crystal, space group, functional, wavenumber of the lowest-lying optical phonon at the Brillouin zone centre (negative if imaginary) [1/cm]
AlTe4V, I-4, PBEsol, 39.81